DFT results

[harmonic transition-state theory on r2SCAN+rVV10//rev-vdW-DF2] reaction Rh(cod)(Cp)* → Rh(cyclo[CCHCHCHCH])(cod)* + H* on Rh(111) precovered with 1.3 (Cp) per nm², 1.57 nm² cell, cod: 1,5-cyclooctadiene (remark: the same calculation in rev-vdW-DF2 missed its lab check on clean surfaces' barriers; the slab's lower magnetic state isn't used; may be too fast, as any rise to the separated fragments isn't counted): log10 of the forward rate coefficient in s⁻¹ at 200 °C = 10.8, log10 of the forward rate coefficient in s⁻¹ at 300 °C = 11.1, log10 of the forward rate coefficient in s⁻¹ at 400 °C = 11.4
[harmonic transition-state theory on RPBE//rev-vdW-DF2] Ta(CH3)Cl4* + H* -> TaCl4* + CH4* step on the Al-terminated Al3Ta(110) slab (remark: a lower minimum lies just before the saddle): 200 °C forward rate constant per site at unit coverages, log10(k/s⁻¹) = 6.7, 300 °C forward rate constant per site at unit coverages, log10(k/s⁻¹) = 7.7, 400 °C forward rate constant per site at unit coverages, log10(k/s⁻¹) = 8.3
[harmonic transition-state theory on rev-vdW-DF2] CH2C* → CH2* + C* on Al/Ir-terminated IrAl(110) (remark: this method missed its lab check on barriers): log10 of the forward rate coefficient in s⁻¹ at 200 °C = -8.6, log10 of the forward rate coefficient in s⁻¹ at 300 °C = -4.9, log10 of the forward rate coefficient in s⁻¹ at 400 °C = -2.3, log10 of the reverse rate coefficient in s⁻¹ per surface site at 300 °C, for unit coverages of the reacting species = 4.5
[harmonic transition-state theory on rev-vdW-DF2] decomposition of surface-bound SiF2CH3 to surface-bound SiFCH3 and fluorine adatom on Ru(0001) (remark: this method missed its lab check on barriers): log10 of the forward rate coefficient in s⁻¹ at 200 °C = 2.6, log10 of the forward rate coefficient in s⁻¹ at 300 °C = 4.5, log10 of the forward rate coefficient in s⁻¹ at 400 °C = 5.8, log10 of the reverse rate coefficient in s⁻¹ per surface site at 300 °C, for unit coverages of the reacting species = 9.8
[harmonic transition-state theory on optB88-vdW//rev-vdW-DF2] reaction Ni(CH2CHCH2)(Cp)* → Ni(cyclo[CCHCHCHCH])(CH2CHCH2)* + H* on Al/Ni-terminated NiAl(110) precovered with 0.6 Ni(Cp) per nm², surface cell area 1.64 nm² (remark: the same calculation in rev-vdW-DF2 missed its lab check on clean surfaces' barriers; DFT didn't follow the whole path): log10 of the forward rate coefficient in s⁻¹ at 200 °C = 4.7, log10 of the forward rate coefficient in s⁻¹ at 300 °C = 6.1, log10 of the forward rate coefficient in s⁻¹ at 400 °C = 7.0, log10 of the reverse rate coefficient in s⁻¹ per surface site at 300 °C, for unit coverages of the reacting species = 0.8, log₁₀ of the reaction probability per gas-surface collision at 300 °C, without blocking by the layer = -3.7
[harmonic transition-state theory on rev-vdW-DF2] reaction HBr* → Br* + H* on Si/Ti-terminated C54-TiSi2(131) (axes a < b < c) (remark: this method missed its lab check on barriers; the saddle is mainly another motion than the bond's breaking): log10 of the forward rate coefficient in s⁻¹ at 200 °C = 12.9, log10 of the forward rate coefficient in s⁻¹ at 300 °C = 12.9, log10 of the forward rate coefficient in s⁻¹ at 400 °C = 12.9, log10 of the reverse rate coefficient in s⁻¹ per surface site at 300 °C, for unit coverages of the reacting species = -4.9, log10 of the reaction probability per gas-surface collision at 300 °C = -0.2
[harmonic transition-state theory on optB88-vdW//rev-vdW-DF2] the reaction IrO(cod)* → Ir(cod)* + O* on Ir(111), cod: 1,5-cyclooctadiene (remark: the same calculation in rev-vdW-DF2 missed its lab check on barriers): log10 of the forward rate coefficient in s⁻¹ at 200 °C = 12.5, log10 of the forward rate coefficient in s⁻¹ at 300 °C = 12.6, log10 of the forward rate coefficient in s⁻¹ at 400 °C = 12.7, log10 of the reverse rate coefficient in s⁻¹ per surface site at 300 °C, for unit coverages of the reacting species = 9.7
[harmonic transition-state theory on rev-vdW-DF2] reaction MoCp2* → Mo(Cp)* + (Cp)* on Si-terminated Mo3Si(110) (remark: this method missed its lab check on barriers): log10 of the forward rate coefficient in s⁻¹ at 200 °C = 10.3, log10 of the forward rate coefficient in s⁻¹ at 300 °C = 10.8, log10 of the forward rate coefficient in s⁻¹ at 400 °C = 11.2, log10 of the reverse rate coefficient in s⁻¹ per surface site at 300 °C, for unit coverages of the reacting species = 0.6
[harmonic transition-state theory on optB88-vdW//rev-vdW-DF2] reaction Ti(N(CH3)2)3(Cp)* → Ti(N(CH3)2)2(Cp)* + N(CH3)2* on N/Ti-terminated TiN(100) (remark: the same calculation in rev-vdW-DF2 missed its lab check on barriers): log10 of the forward rate coefficient in s⁻¹ at 200 °C = -0.7, log10 of the forward rate coefficient in s⁻¹ at 300 °C = 1.2, log10 of the forward rate coefficient in s⁻¹ at 400 °C = 2.5, log10 of the reverse rate coefficient in s⁻¹ per surface site at 300 °C, for unit coverages of the reacting species = -11.3, log10 of the reaction probability per gas-surface collision at 300 °C = -8.6
[harmonic transition-state theory on r2SCAN+rVV10//rev-vdW-DF2] reaction MoH2Cp2* → MoH2(Cp)* + (Cp)* on Mo(110) precovered with 4.6 NH per nm², surface cell area 1.75 nm² (remark: the same calculation in rev-vdW-DF2 missed its lab check on clean surfaces' barriers; may be too fast, as any rise to the separated fragments isn't counted): log10 of the forward rate coefficient in s⁻¹ at 200 °C = 9.6, log10 of the forward rate coefficient in s⁻¹ at 300 °C = 10.2, log10 of the forward rate coefficient in s⁻¹ at 400 °C = 10.6, log₁₀ of the reaction probability per gas-surface collision at 300 °C, without blocking by the layer = 0.0
[harmonic transition-state theory on rev-vdW-DF2] reaction hfac* + O* → CF3C(O)CC(CF3)O* + OH* on Cu(111), hfac: hexafluoroacetylacetonate (remark: this method missed its lab check on barriers): 200 °C forward rate constant per site at unit coverages, log10(k/s⁻¹) = 6.3, 300 °C forward rate constant per site at unit coverages, log10(k/s⁻¹) = 7.3, 400 °C forward rate constant per site at unit coverages, log10(k/s⁻¹) = 8.1, log10 of the reverse rate coefficient in s⁻¹ per surface site at 300 °C, for unit coverages of the reacting species = 5.8
[harmonic transition-state theory on r2SCAN+rVV10//rev-vdW-DF2] reaction N2* → 2 N* on Ni/Si-terminated NiSi(010) (axes b < a < c) (remark: the same calculation in rev-vdW-DF2 missed its lab check on barriers; a much lower path may exist): log10 of the forward rate coefficient in s⁻¹ at 200 °C = -4.6, log10 of the forward rate coefficient in s⁻¹ at 300 °C = -1.8, log10 of the forward rate coefficient in s⁻¹ at 400 °C = 0.2, log10 of the reverse rate coefficient in s⁻¹ per surface site at 300 °C, for unit coverages of the reacting species = -18.0, log10 of the reaction probability per gas-surface collision at 300 °C = -13.8